First-principles data

cubic MgSc2Ir [Fm-3m] by r²SCAN+SOC => heat of formation -0.62 eV atom⁻¹
FeSnSi [I4/mmm] by r2SCAN meta-GGA => heat of formation 0.10 eV atom⁻¹
trigonal CaAl2C2 [P-3m1] by PET-OMAD-S (machine-learned potential) => heat of formation -0.25 eV atom⁻¹
tetragonal AlB4N5 [I-4] by DFT (PBEsol) => heat of formation -1.24 eV atom⁻¹
trigonal NaInSe2 [P-3m1] by PET-OMat-S (machine-learned potential) => heat of formation -0.80 eV atom⁻¹
Rb2Ag2TiSe4 [C222] by optB88-vdW => heat of formation -0.98 eV atom⁻¹
rhombohedral Cd4MgSeTe4 [R3m] by r2SCAN meta-GGA => heat of formation -0.69 eV atom⁻¹
orthorhombic Mo2Cu3Ag3 [Amm2] by DFT (PBEsol) => heat of formation 0.58 eV atom⁻¹
tetragonal SrMg2PtIn [I4mm] by vdW-DF3-opt2 (remark: doubtful: it includes the strain energy of another functional's geometry) => heat of formation -0.55 eV atom⁻¹
cubic ScRuRhGa [F-43m] by TPSS => heat of formation -0.73 eV atom⁻¹
monoclinic Zn5HgO6 [C2/m] by r²SCAN+D3(BJ)-ATM => heat of formation -1.28 eV atom⁻¹
AlTaO4 [F-43m] by SCAN => heat of formation -3.13 eV atom⁻¹